| Compound | Space group | Functional | Density of states within about 0.4 eV of the Fermi energy [states/eV per atom] | Spin polarization near E_F [%] | Largest atomic spin magnetic moment [μB] |
|---|---|---|---|---|---|
| MoCo₃ intermetallic | #139 | r2SCAN | 0.825 | -25.90 | 1.510 |